{"formula": "C54 TiSi2", "xc": "DFT-PBEsol", "formation energy [eV/atom]": -0.67, "experimental value": "formation enthalpy = -42.9 kcal/mol (orthorhombic)"}
{"formula": "SnGe3Si8", "sg": "C2", "xc": "DFT (LDA)", "remark": "doubtful: it relaxed to a cell whose proportions differ from the given one's by over 8%", "formation energy [eV/atom]": 0.05}
{"formula": "Nb4TaN5", "sg": "P-6m2", "xc": "DFT (LDA)", "remark": "doubtful: it includes the strain energy of another functional's geometry", "formation energy [eV/atom]": -1.57}
{"formula": "AlIn5P3As3", "sg": "Cm", "xc": "PET-OMAD-S (machine-learned potential)", "formation energy [eV/atom]": -0.24}
{"formula": "thortveitite-type In2Ge2O7", "sg": "C2/m", "xc": "PBEsol+D3(BJ)", "remark": "doubtful: it includes the strain energy of another functional's geometry", "formation energy [eV/atom]": -1.64}
{"formula": "GeSiO4", "sg": "P2_1/c", "xc": "DFT-PBE", "formation energy [eV/atom]": -2.09}
{"formula": "Hf3ZrS5Se3", "sg": "Pm", "case": "sheet, 1 layer", "xc": "PET-MAD-S 1.6+D3(BJ) (machine-learned potential)", "formation energy [eV/atom]": -1.68}
{"formula": "Nb3TiZr2", "sg": "P-6m2", "xc": "DFT (LDA)", "remark": "doubtful: it includes the strain energy of another functional's geometry", "formation energy [eV/atom]": 0.22}
{"formula": "CdTe", "xc": "PBE+D3", "remark": "doubtful: it includes the strain energy of another functional's geometry", "formation energy [eV/atom]": -0.42, "experimental value": "formation enthalpy = -102 kJ/mol (298 K)"}
{"formula": "ilmenite-type TiZnO3", "xc": "DFT (LDA)", "remark": "doubtful: it includes the strain energy of another functional's geometry", "formation energy [eV/atom]": -2.71, "experimental value": "formation enthalpy = -309.1 kcal/mol (298 K)"}
{"formula": "WZrC2", "sg": "P-6m2", "xc": "DFT-PBEsol", "formation energy [eV/atom]": -0.15}
{"formula": "CuAgTl2Sn4P8", "sg": "C2", "xc": "DFT-PBEsol", "formation energy [eV/atom]": 0.02}
{"formula": "NbTaTi2Si2Ge2", "sg": "Pmm2", "xc": "PET-OMat-S (machine-learned potential)", "formation energy [eV/atom]": -0.37}
{"formula": "Ga3SeS2", "sg": "C2/m", "xc": "r2SCAN+rVV10", "formation energy [eV/atom]": -0.77}
{"formula": "BiSbSe2Te", "sg": "R3m", "xc": "PBE+D3(BJ)", "formation energy [eV/atom]": -0.25}
{"formula": "Zn4MgO5", "sg": "Imm2", "xc": "MACE-MPA-0 (machine-learned potential)", "formation energy [eV/atom]": -1.81}
{"formula": "SnGe4C", "sg": "P3m1", "xc": "PET-MAD-S 1.6 (machine-learned potential)", "formation energy [eV/atom]": 0.54}
{"formula": "Ni2Pd", "sg": "P-3m1", "xc": "MACE-MPA-0 (machine-learned potential)", "formation energy [eV/atom]": 0.08}
{"formula": "Sn8NiCu", "sg": "C222", "xc": "DFT-r2SCAN", "formation energy [eV/atom]": 0.06}
{"formula": "Sb2Se3", "sg": "Pnma", "case": "nanosheet, 1 layer thick", "xc": "DFT (LDA)", "formation energy [eV/atom]": -0.12}
{"formula": "ReMoWS6", "sg": "Cm", "case": "nanosheet, 1 layer thick", "xc": "optB88-vdW", "remark": "doubtful: it includes the strain energy of another functional's geometry", "formation energy [eV/atom]": -0.77}
{"formula": "PbAl2GeI2", "sg": "P3m1", "case": "nanosheet, 1 layer thick", "xc": "PBE+D3(BJ)", "formation energy [eV/atom]": -0.18}
{"formula": "Hf8B3NO4", "sg": "R-3m", "xc": "AM05", "remark": "doubtful: it includes the strain energy of another functional's geometry", "formation energy [eV/atom]": -1.82}
{"formula": "WMo2S3Se3", "sg": "Cm", "xc": "PBE+D3(BJ)", "formation energy [eV/atom]": -0.82}